DFT-HSE06 run on monoclinic CdLiKO2 (space group C2/m) finished: mean separation ⟨d⟩ between potassium and its 15 closest neighbors = 3.165 Å
DFT-PBEsol run on CoRu3Ni4Si4 (space group Pm) finished: E_form = -0.56 eV/atom
DFT-HSE06 run on rhombohedral Hf3Sc5N8 (space group R-3m) finished: density of states within about 0.4 eV of the Fermi energy = 0.162 states/eV per atom
PET-OMat-S (machine-learned potential) run on rocksalt CeSb, (110) slab, 13.3 Å slab finished: surface formation energy = 0.69 J/m^2